Computed values

At the r2SCAN level, BaCaZnTe<sub>3</sub> in No. 62 shows a bulk modulus B<sub>0</sub> of 27 GPa. According to r2SCAN, TiO<sub>2</sub> in No. 227 has a bulk modulus B<sub>0</sub> of 99 GPa. Experiment gives TiO2 (rutile, P42/mnm) a bulk modulus of 222 GPa (K' fixed at 4, high-pressure X-ray diffraction). According to r2SCAN, Hf<sub>2</sub>AlC MAX phase has a bulk modulus B<sub>0</sub> of 145 GPa. According to r2SCAN, Na<sub>7</sub>Sr<sub>8</sub>Mg<sub>9</sub> in No. 166 has a bulk modulus B<sub>0</sub> of 17 GPa. According to r2SCAN, SiO<sub>2</sub> in No. 155 has a bulk modulus B<sub>0</sub> of 69 GPa. In the lab, SiO2 (amorphous, fused quartz) shows a bulk modulus of 36.5 GPa. According to r2SCAN, LiRu<sub>7</sub>Rh<sub>4</sub> in No. 187 has a bulk modulus B<sub>0</sub> of 240 GPa. At the r2SCAN level, Ba<sub>3</sub>TeO<sub>6</sub> in No. 9 shows a bulk modulus B<sub>0</sub> of 94 GPa. According to PBEsol, ZrTcGe in No. 189 has a bulk modulus B<sub>0</sub> of 198 GPa.